DFT results

In experiments on KTaO3 (Pm-3m), the bulk modulus is 230 GPa.
Q: What does SevenNet-l3i5+D3(BJ) (machine-learned potential) give for cubic perovskite KTaO$_{3}$?
A: The B$_{0}$ is 190 GPa.

Task: estimate the HSE06 result for MgIn2SeSTe2 in P1.
Answer: formation energy from the elements -0.75 eV atom⁻¹

Q: What does r2SCAN give for Ge at the Ga position in Y$_{2}$Ir$_{3}$Ga in R-3m (1 out of 4)?
A: The ΔE$_{sub}$ is 0.03 eV.

Q: What does rev-vdW-DF2 give for YCu$_{2}$Si$_{2}$ in Fmmm?
A: The D(E) averaged from about 0.4 eV below to about 0.4 eV above E$_{F}$ is 0.229 states/eV per atom.

Q: What does PBEsol give for CaCu$_{2}$Al in R-3m?
A: The D(E) averaged from about 0.2 eV below to about 0.2 eV above E$_{F}$ is 0.441 states/eV per atom, the average Fermi velocity is 7.338 10⁵ m/s, the Voigt–Reuss–Hill shear modulus is 34.61 GPa, the Hill-averaged Young's modulus is 87.32 GPa, the c$_{11}$ is 164.5 GPa and the c$_{12}$ is 52.99 GPa.

Q: What does optPBE-vdW give for the (010) surface of Sr$_{4}$Cu$_{2}$Al$_{3}$ in C2/m (thickness t = 8.0 Å) (remark: doubtful: it includes the strain energy of another functional's geometry)?
A: The surface energy σ is 0.77 J/m^2.

Q: What does HSE06 give for the (110) facet of K2NaRhF6 in Fm-3m (8.9 Å slab)?
A: The electron affinity χ is 2.61 eV.

Task: estimate the r2SCAN result for BeZnS$_{2}$ in Cm.
Answer: volume per atom 16.8 Å³ per atom

Task: estimate the HSEsol result for a neutral interstitial C atom in ZrCo$_{3}$Si$_{2}$ in P6/mmm (36-atom host supercell).
Answer: D(E) averaged from about 0.4 eV below to about 0.4 eV above E$_{F}$ 0.297 states/eV per atom

Q: What does r2SCAN0 give for La1 Sc1 Se4 Tl2 in P2/m?
A: The calculated width of the largest electronic gap close to E$_{F}$ is 2.487 eV and the calculated highest occupied to lowest unoccupied eigenvalue gap is 2.487 eV.

Q: What does PBEsol give for a neutral C vacancy (3-fold site) in GdAl$_{3}$C$_{3}$ in P6$_{3}$/mmc (42-atom host supercell)?
A: The D(E) averaged from about 0.4 eV below to about 0.4 eV above E$_{F}$ is 0.135 states/eV per atom, the spin polarization near the Fermi level is -10.22 %, the total spin moment per cell is 42.88 μB and the largest on-site spin moment is 6.940 μB.

Task: estimate the r2SCAN result for the (110) surface of α-TiPt (thickness t = 4.7 Å).
Answer: mean NN distance 2.381 angstrom, film thickness measured between the outermost atomic centers 2.847 angstrom and smallest interatomic separation 2.381 angstrom

Task: estimate the PBEsol result for In at the Ga position in La$_{2}$Ni$_{2}$Ga in C2/c (1 out of 6).
Answer: D(E) averaged from about 0.4 eV below to about 0.4 eV above E$_{F}$ 0.759 states/eV per atom

Q: What does r2SCAN give for the (010) surface of Cd2HgSeTe2 in Cm (6.8 Å film)?
A: The electron affinity χ is 3.89 eV.

Task: estimate the HSE06 result for Al at the Si position in MgScAu$_{2}$Si$_{2}$ in Amm2 (1 out of 8).
Answer: D(E) averaged from about 0.4 eV below to about 0.4 eV above E$_{F}$ 0.284 states/eV per atom

Q: What does HSE06 give for vanadium at the Hf position (4-fold site) in Hf$_{2}$Ti$_{6}$C$_{5}$ in Cm (1 out of 4)?
A: The ΔE$_{sub}$ is 0.32 eV.

Q: What does r2SCAN+SOC give for the (100) surface of Pb$_{3}$Sn$_{2}$SeTe$_{4}$ in I4/mmm (thickness t = 6.7 Å) (remark: doubtful: it includes the strain energy of another functional's geometry)?
A: The surface energy σ is 0.43 J/m^2.

Q: What does SevenNet-0 (machine-learned potential) give for Ba$_{2}$SrMg$_{3}$O$_{6}$ in C2?
A: The formation energy from the elements is -2.61 eV atom⁻¹.

Task: estimate the PBEsol result for the (11-20) surface of AuCoS2 in P63/mmc (5.0 Å film).
Answer: calculated energy gap 0.00 eV

Q: What does PBEsol give for Hg4Mg8Te7SSe4 in P3m1?
A: The mass density is 5.060 g cm⁻³, the mean NN distance is 2.648 angstrom, the unit cell dimension a is 8.874 angstrom, the lattice constant c is 10.77 angstrom, the mean S–neighbor distance (4 nearest neighbors) is 2.495 angstrom and the mean Te–neighbor distance (4 nearest neighbors) is 2.772 angstrom.

Measurements on Fe (δ, Im-3m) find a mean surface energy of 2.22 J/m² (high temperature, near melting point).
Task: estimate the LDA result for the (0001) surface of Fe in R-3m (thickness t = 7.7 Å) (remark: doubtful: it includes the strain energy of another functional's geometry).
Answer: surface energy σ 3.39 J/m^2

Task: estimate the AM05 result for the (11-20) surface of Ca$_{5}$Mg in P-6m2 (thickness t = 3.8 Å) (remark: doubtful: it includes the strain energy of another functional's geometry).
Answer: surface energy σ 0.72 J/m^2

Q: What does HSE06 give for vanadium at the Nb position in fergusonite LaNbO$_{4}$ (1 out of 4) (remark: doubtful: it includes the strain energy of another functional's geometry)?
A: The ΔE$_{sub}$ is 1.03 eV.

Task: estimate the HSE06 result for the neutral Ge self-interstitial in SnGe$_{5}$Si$_{8}$ in R3m (42-atom supercell, elemental reference states) (remark: doubtful: it includes the strain energy of another functional's geometry).
Answer: E$_{f}$ 3.30 eV

Task: estimate the r2SCAN+SOC result for RhPt$_{2}$ in I4$_{1}$/amd.
Answer: D(E) averaged from about 0.4 eV below to about 0.4 eV above E$_{F}$ 1.472 states/eV per atom

Q: What does HSE06 give for Ta$_{2}$Au in Fmmm?
A: The calculated energy gap is 0.00 eV.

Q: What does HSE06 give for the (001) surface of VMo$_{2}$ in I4/mmm (thickness t = 9.2 Å)?
A: The workfunction is 4.02 eV.

Q: What does r2SCAN+rVV10 give for the (010) surface of Sr$_{5}$Ca in Pmmn (thickness t = 6.2 Å)?
A: The workfunction is 2.69 eV.

Task: estimate the PBEsol result for Ta4V3 in C2/m.
Answer: unit cell dimension a 7.736 angstrom, b 4.467 angstrom, lattice constant c 6.850 angstrom, mass density 13.27 g cm⁻³, mean NN distance 2.665 angstrom and mean V–neighbor distance (8 nearest neighbors) 2.712 angstrom

When undoped CrSi2 (P6222) is measured, the band gap is 0.3 eV (approximate).
Task: estimate the HSE06 result for Cl at the Cr position in hexagonal CrSi$_{2}$ (1 out of 9).
Answer: calculated width of the largest electronic gap close to E$_{F}$ 0.218 eV and calculated highest occupied to lowest unoccupied eigenvalue gap 0.000 eV

Q: What does PBEsol+DMFT give for a neutral Al-on-Nb antisite defect in SrNbIr$_{2}$Al in I-4m2 (25-atom host supercell)?
A: The highest long-lived on-site d-electron moment in the paramagnetic (PM) phase is 0.118 μB and the maximum equal-time d-shell moment is 1.725 μB.

Q: What does SevenNet-0 (machine-learned potential) give for a neutral Rh-on-Au antisite defect in RhAuCu$_{2}$ in P4/mmm (32-atom supercell, elemental reference states)?
A: The E$_{f}$ is 0.29 eV.